Simulation summary

formula & system & functional & remark & a_iso(²⁷Al) [MHz] & b(²⁷Al) = (A∥ − A_iso)/2 [MHz] \\
\hline
wurtzite aluminum nitride & pair made of a vacancy on the N sublattice and Ca on the Al site, charge -1, spin 1/2, about C1 symmetry, nucleus: Al with 4 N at 1.89 to 1.91 Å, 3.02 Å from the atom with the most spin & DD-PBE0 on HSE06 geometries & the isotropic part lacks core polarization & 13.8 & 1.22 \\